Calculated properties

Within PBEsol, WBi₂O₆ (Aea2, No. 41) (-1% equibiaxial strain in (100)) is found to have a computed energy band gap of 1.87 eV.
Measurements on unstrained Nb3B4 (Immm) find a band gap of 0 eV (metallic, no gap). Nb3B4 (Immm) (+2% biaxial strain in the (100) plane, other dimensions held) was studied in HSE12s, where its computed energy band gap equals 0.00 eV.
In₂ZnGeO₆ (R3, No. 146) (uniaxial [0001] strain of -2.4%, laterally clamped) was studied in GW (G0W0@r2SCAN), where its computed energy band gap equals 3.46 eV.
C₁₆H₈Br₈GaS₄Se₈ (C2/c, No. 15) ([001] axis strained uniaxially by -0.5%) was studied in HSE06+D3(BJ), where its computed energy band gap equals 0.00 eV.
Experiment gives unstrained BN (hexagonal, P63/mmc) a band gap of 6.4 eV (approximate). Within rev-vdW-DF2, BN (Fmm2, No. 42) (+3% [100]/[010] shear strain) is found to have a computed energy band gap of 3.34 eV.
Experimentally, unstrained V2O5 (Pmmn) has a band gap of 2.34 eV. α-V₂O₅ (+4.5% [001]/[010] shear strain) was studied in r²SCAN, where its computed energy band gap equals 2.03 eV.
GaAlCu₃NiHf₂ (P3m1, No. 156) (5 GPa) was studied in PBEsol, where its computed energy band gap equals 0.00 eV.
Within HSE06, RhVTi (P2/c, No. 13) (+1.5% equibiaxial strain in (001)) is found to have a computed energy band gap of 0.00 eV.
Within HSE06, Zn₃Hg₃Se₅Te (P3m1, No. 156) is found to have a computed energy band gap of 0.56 eV.
Within PBEsol, H₆VO₃F₃ (R3m, No. 160) (3 GPa) is found to have a computed energy band gap of 0.28 eV.
Experiment gives AlTi4N3 (P63/mmc) a band gap of 0 eV (a metal, no gap). Within HSE06, 413 MAX phase AlTi₄N₃ is found to have a computed energy band gap of 0.00 eV.
Within evGW0@r2SCAN, Cd2ZnSSe2 (Cmc21) is found to have a computed energy band gap of 2.16 eV.
Within RS-DDH, Mg₃TeSe₂ (Immm, No. 71) (+2% equibiaxial strain in (010)) is found to have a computed energy band gap of 1.54 eV.
Ti₃SSe₂Te₃ (P3m1, No. 156) (cell parameters taken from Hf₃SSe₂Te₃) was studied in r2SCAN+rVV10, where its computed energy band gap equals 0.00 eV.
As measured, unstrained SiO2 (phase not stated) has a band gap of 9.0 eV (300 K). Within HSE06, alpha-cristobalite SiO₂ (P4₁2₁2, No. 92) (+2.25% [001]/[100] shear strain) is found to have a computed energy band gap of 7.40 eV.
Within vdW-DF3-opt1, PtTi₂S₆ (P-3m1, No. 164) is found to have a computed energy band gap of 0.00 eV.